First-principles data

At the DFT-PBEsol level, Sc$_{6}$GeTe$_{5}$ (C2/m) shows a bulk modulus of 69 GPa.

At the r2SCAN+D3(BJ) level, SbAsO$_{3}$ (P2$_{1}$/c) shows an energy of formation of -1.37 eV per atom.

According to DFT-HSE06, a Sn$_\text{Ga}$ (q = 0) center (next to 2 Ga and 1 Sn) in Ba$_{2}$Ga$_{3}$Sn (Pmm2) (calculated in a cell of 24 atoms) has a density of states within about 0.4 eV of the Fermi level of 0.347 states/eV per atom.

According to DFT-r2SCAN, an As$_\text{Se}$ center in Ba$_{3}$SeF$_{3}$ (R$\bar{3}$) (1/4 substitution) has a lattice constant a of 7.759 Å, a lattice constant c of 22.55 Å, a mean distance from the doped site to its 6 nearest neighbours of 3.218 Å and a change in volume per atom of 0.368 %.